r2SCAN run on Ca4N2S (Pnma), v_N^{0} defect, N-rich finished: defect formation enthalpy ΔHf = 3.71 eV